When Mg$_3$S$_2$Se (#9) is calculated with DFT-r2SCAN, the index of refraction (polarization at polar angle 89° from z, azimuth 0° from x) is 1.982, the refractive index n$_b$ (E ∥ b) is 1.983 and the index of refraction (polarization at polar angle 1° from z, azimuth 180° from x) is 1.984.
When AsPS$_3$ (#46) is calculated with DFT-r2SCAN, the refractive index n$_a$ (E ∥ a) is 2.543, the refractive index n$_b$ (E ∥ b) is 2.065 and the refractive index for light polarized along the c axis is 2.005.
We ran DFT-r2SCAN on orthorhombic potassium thioantimonate and found that its refractive index n$_a$ (E ∥ a) is 1.934, its refractive index n$_b$ (E ∥ b) is 1.916 and its refractive index for light polarized along the c axis is 1.927.
When AgHoTe$_2$ (#113) is calculated with DFT-r2SCAN, the n (E ⊥ c) is 3.193 and the refractive index for light polarized along the c axis is 3.059.
When Ag$_2$KS$_4$Sb (#121) is calculated with DFT-r2SCAN, the n (E ⊥ c) is 2.545 and the refractive index for light polarized along the c axis is 2.289.
We ran DFT-r2SCAN on Ge$_2$O$_7$SrZr (#5) and found that its index of refraction (polarization at polar angle 26° from z, azimuth 180° from x) is 1.833, its refractive index n$_b$ (E ∥ b) is 1.849 and its index of refraction (polarization at polar angle 64° from z, azimuth 0° from x) is 1.877.
We ran r2SCAN and r2SCAN+rVV10 on Zn(NH$_3$)CO$_3$ (#33) and found that its refractive index n$_a$ (E ∥ a) is 1.600, its refractive index n$_b$ (E ∥ b) is 1.582 and its refractive index for light polarized along the c axis is 1.513.
When MoSe$_6$W$_2$ (#187) is calculated with DFT-r2SCAN, the n (E ⊥ c) is 3.803 and the refractive index for light polarized along the c axis is 2.368.
When ZnN2H4Te (P21) is calculated with DFT-r2SCAN, the index of refraction (polarization at polar angle 1° from z, azimuth 0° from x) is 1.919, the refractive index n$_b$ (E ∥ b) is 2.192 and the index of refraction (polarization at polar angle 89° from z, azimuth 180° from x) is 2.278.
We ran DFT-r2SCAN on monoclinic LuP₃O₉ (lutetium metaphosphate) (Cc) and found that its index of refraction (polarization at polar angle 16° from z, azimuth 0° from x) is 1.563, its refractive index n$_b$ (E ∥ b) is 1.570 and its index of refraction (polarization at polar angle 74° from z, azimuth 180° from x) is 1.585.
When SiO2 (P6222) is calculated with DFT-r2SCAN, the n (E ⊥ c) is 1.506 and the refractive index for light polarized along the c axis is 1.512. When it is measured, the refractive index is 1.53 (high quartz, at 589 nm, in the basal plane) and the refractive index is 1.54 (β-quartz, at 589 nm, along c, high-temperature phase).
When LaYS2F2 (P4mm) is calculated with DFT-r2SCAN, the n (E ⊥ c) is 2.382 and the refractive index for light polarized along the c axis is 2.119.